DFT results

Hg3Mg2Zn2Se7 (P1) by HSE06 → enthalpy of formation -0.78 eV/atom
Ge₄SeTe₃ (P4/mmm) by PET-OMAD-S (machine-learned potential) → enthalpy of formation -0.11 eV/atom
MoSi2-type Au₂Al (I4/mmm) by HSE06 (remark: doubtful: it includes the strain energy of another functional's geometry) → enthalpy of formation -0.33 eV/atom [experiment: Au2Al (γ): formation enthalpy = -104.7 kJ/mol]
Ta2Pd3Ag (P4mm) by LAK → enthalpy of formation -0.09 eV/atom